Computed values

crystal, symmetry, theory, mean atomic volume [Å³/atom]
Fe2NiPb, F-43m, vdW-DF, 16